First-principles data

La2ZnSi3 (No. 69) was studied in DFT (r2SCAN), where its reflectivity (450 nm) equals 39 %, its reflectivity (550 nm) equals 47 %, its reflectivity (633 nm) equals 47 % and its reflectivity (650 nm) equals 49 %.

YPd2Al (No. 166) was studied in DFT (r2SCAN), where its reflectivity (450 nm) equals 41 %, its reflectivity (550 nm) equals 50 %, its reflectivity (633 nm) equals 63 % and its reflectivity (650 nm) equals 65 %.

MgPt2Al2 (No. 59) was studied in DFT (r2SCAN), where its reflectivity (450 nm) equals 48 %, its reflectivity (550 nm) equals 63 %, its reflectivity (633 nm) equals 70 % and its reflectivity (650 nm) equals 71 %.

Within DFT (r2SCAN), CrSbS2 (No. 166) is found to have a reflectivity (450 nm) of 44 %, a reflectivity (550 nm) of 41 %, a reflectivity (633 nm) of 41 % and a reflectivity (650 nm) of 41 %.